Calculated properties

formula & symmetry & case & theory & remark & result \\
\hline
shorted metal-ferroelectric-metal structure of Pca2_1 Hf0.5Zr0.5O2(001) with W(110) as top and bottom electrodes & - & thickness 8 cation planes, ordered alloy, bcc W electrodes strained onto the film, abrupt single-domain, P with respect to cubic fluorite, top interface with its first electrode layer replaced by Nb & RPBE on r2SCAN+rVV10 geometries & not checked against measurements; such voltages were far off in lab checks, mostly with the wrong sign & top-minus-bottom electron barrier asymmetry at D = 0, expressed as a voltage -0.48 V \\
OsAl & No. 221 & free-standing (111) nanofilm (thickness 3.03 nm), 35 atomic layers, Al-terminated on both sides, T = 300 K, transport along [10-1] & RPBE on rescaled r2SCAN geometries & not checked against measurements & ballistic conductance per unit width 34.3 G₀/nm; ballistic conductance normalised to cross-sectional area 0.868 ×10¹⁵ S/m²; per-area ballistic conductance ratio (G/A)/(G/A)_bulk 0.651; conductivity relative to bulk at the same constant relaxation time 0.405 \\
near-interface O dangling-bond defect (O bonded to two Hf) with additional H in a-HfO2/monolayer WS2 & - & d_int = 1.5 Å (in a-HfO2, from interface #2) & r2SCAN+rVV10 & one site in one model; a lower structure may be missing; not checked against measurements & binding energy with respect to atomic H (positive = exothermic binding), q = 0 → 0 4.95 eV; E_bind (free H atom reference, >0 = bound), EF = E_VBM of single-layer WS2 4.80 eV; E_bind (free H atom reference, >0 = bound), EF at midgap of single-layer WS2 3.94 eV; ΔEb (positive if bound) vs. a free H atom, EF = Ec of monolayer WS2 3.08 eV \\
Ti(OiPr)4 adsorbed on Ge(100)-(2×1), with one OH and one H on each dimer, and every OH on the same side of the row & - & molecular adsorption, coverage 0.39 nm⁻² & r2SCAN+rVV10 & not checked against measurements; at best metastable, as a reacted form is lower in r2SCAN+rVV10 & E_ads (negative for stable adsorption) -1.18 eV \\
gaseous Co(CO)2(NO)(CNMe) & - & name: dicarbonyl(methyl isocyanide)(nitrosyl)cobalt & binary-encounter-Bethe (BEB) theory on Hartree-Fock orbitals with an ωB97M-V threshold & not checked against measurements; its ionization threshold is unsure; spin-contaminated & total electron impact ionisation cross-section at 8 eV 0.113 Å²; total electron impact ionisation cross-section at 10 eV 0.488 Å²; total electron impact ionisation cross-section at 12 eV 0.884 Å²; total electron impact ionisation cross-section at 15 eV 1.62 Å² \\
α-PdCl2(110) & - & reaction Pd* + Cl* + H(Me2amd)(g) → Pd(Me2amd)* + HCl(g) (Me2amd = N,N'-dimethylacetamidinate) at a top Pd atom (originally bonded to 4 Cl), 1.55 nm² cell & rev-vdW-DF2//r2SCAN+rVV10 & not checked against measurements & reaction energy for uptake of the ligand 0.19 eV \\
cyclo[C(CH3)(SiH3)CHCHCHCH] adsorbed on Si-terminated HfSi(210) (axes b < c < a) & - & - & detailed balance with unit sticking on rev-vdW-DF2 & this method missed its lab check on binding energies & log10 of the thermal desorption rate constant k_des in s⁻¹ at 200 °C -2.2; log10 of the thermal desorption rate constant k_des in s⁻¹ at 300 °C 1.4; log10 of the thermal desorption rate constant k_des in s⁻¹ at 400 °C 3.9 \\
monoclinic ZrO2(-111) hydroxylated to 4.5 bridged OH groups/nm² & - & C atom (bonded to O, and to Zr of the surface) of intact adsorbed CO, surface coverage 0.75 nm⁻² & r2SCAN ΔSCF on r2SCAN+rVV10 geometries & not checked against measurements & initial-state contribution to the C 1s core-level shift relative to C bonded to O in gas-phase CO 0.63 eV \\
Mo-segregated Ru(0001)/TaN(0001) coincidence interface, with TaN in the WC prototype and N-terminated & - & areal solute density 1/1.01 nm⁻², commensurate 16:13 surface cells, θ = 13.9°, ε(TaN) = 2.2%, 2.2% & RPBE & not checked against measurements; an idealized interface, with no sites tried inside the TaN & ΔE_seg for the most stable segregation site, bulk Ru substitutional reference (negative = attractive) -0.77 eV \\
gas-phase dissociative ionization e⁻ + Pd(MeCp)(allyl) → Pd(allyl) + MeCp⁺ + 2 e⁻ & - & - & B2GP-PLYP-D3(BJ)//ωB97X-D3(BJ) & not checked against measurements; a ground state's spin is unsure & thermodynamic threshold (T = 0 K) 11.30 eV \\
argutite (germania) & - & Hg dopant on a Ge site (HgGe), charge +1, spin 1/2, about D2h symmetry, nucleus: O with 2 Ge at 1.83 Å and 1 Hg at 2.08 Å, 2.08 Å from the atom with the most spin, mean of 2 alike & DD-PBE0 on HSE06 geometries & - & isotropic hyperfine parameter a for ¹⁷O -88.9 MHz; anisotropic ¹⁷O hyperfine coupling constant b (A∥ = a + 2b) -39.8 MHz; quadrupolar coupling constant χ of oxygen-17 9.37 MHz; net unpaired spin inside the atomic Voronoi polyhedron 0.229 electrons \\
low-density amorphous InGaZnO4 (5.53 g/cm³) & - & In atom (neighbours O at 2.12, 2.14, 2.16, 2.17 and 2.32 Å; nearest metal Zn at 3.07 Å; 5.14 Å from the defect) at an O vacancy with one H 2.6 Å away (charge 0; as H on metal; the missing O was bonded to 4 In; the metals nearest to the vacant site are In at 2.1 Å, In at 2.2 Å, In at 2.6 Å, In at 2.7 Å and Ga at 3.6 Å) & HSE06 on r2SCAN geometries & not checked against measurements; a learned potential made the glass; this method's Ga and In couplings were 30 to 70% too small in two measured radicals; the isotropic part lacks core polarization; this form is never the stable one in HSE06 & isotropic hyperfine parameter a for In-115 17.4 MHz; ¹¹⁵In HFCC (smallest-magnitude principal component) 16.7 MHz; ¹¹⁵In hyperfine coupling tensor principal component (intermediate in magnitude) 17.1 MHz; strongest principal hyperfine coupling to the indium-115 nucleus 18.3 MHz \\
InP (F-43m) with Sn replacing 3.12% of the P atoms (6.1×10²⁰ cm⁻³) & - & regular array of uncharged dopant atoms, r2SCAN+rVV10-optimized cell of the undoped host, spin-orbit effects omitted & LAK on r2SCAN geometries & not checked against measurements; its carriers are neither clearly free nor bound; the valence band edge is ill-defined & doping-induced shift of the lowest level of the split valence band edge (minority spin) -0.281 eV; VBM spectral weight in the lowest of its split levels (minority spin) 46 %; doping-induced valence-band-edge shift ΔEv for the second-lowest split component (minority spin) 0.421 eV; minority-spin spectral weight of the second-lowest VBM sublevel 52 % \\
4H-silicon carbide & - & P–Sc complex (PSi–ScSi), ground-state structure at each charge state q & HSE06 & not checked against measurements & relaxation volume of the defect with charge 0 6.9 Å^3; slope of the defect formation energy versus biaxial strain in the (001) plane (tensile positive) for charge state 0 -241 meV/%; lowest slope of formation energy vs. tensile strain among defect orientations, uniaxial stress along [100], charge 0 -119 meV/%; highest slope of formation energy vs. tensile strain among defect orientations, uniaxial stress along [100], charge 0 -82 meV/% \\
NbC (niobium monocarbide) & No. 225 & In diffusion via vacancies, substituting for C, as a complex with a vacant C site & PBEsol on r2SCAN geometries & the same calculation in r2SCAN missed its lab check; the ideal crystal is unstable in this method & diffusion activation energy at constant vacancy concentration 2.81 eV \\
Si(100)-2×1 surface saturated with H–Si–Si–NH2 dimers, all oriented the same way within a row & - & surface N atom (bonded to 2 H and Si, and to Si of the adsorbate; donating an H bond to N; 0.1 Å below the adsorbate-free surface's top heavy atom) beside intact adsorbed Si2Cl6, surface coverage 0.85 nm⁻² & HSE06 ΔSCF on r2SCAN+rVV10 geometries & its lab check passed, but had no case like this & binding energy Eb of the nitrogen 1s level with respect to the vacuum level of the surface without adsorbates (calibrated to one measured line) 403.85 eV \\